Simulation summary

compound, case, theory, remark, ¹⁷O quadrupolar coupling constant C_Q [MHz]
low-density amorphous structure of InGaZnO4 at 4.75 grams per cubic centimetre, "O atom (bonded to 1 Ga and 2 Zn; 3.75 Å from the defect) at an O vacancy (charge +2; the missing O was bonded to 1 In, 1 Ga and 1 Zn; nearest metals In at 2.3 Å, Zn at 2.4 Å, Ga at 2.7 Å, Zn at 2.9 Å and Zn at 3.5 Å)", LAK on r²SCAN geometries, such values missed their lab check; a learned potential made the glass; includes a lasting rearrangement of the glass, 4.40